First-principles data

Ba1 Hf2 O6 Sr1 [#146], +1.5% shear strain between [0001] and [11-20]
functional: MN15-L
calculated band gap: 4.72 eV

Au2HgSiS3Se [Cm]
functional: GW (G0W0 from PBE)
calculated band gap: 1.52 eV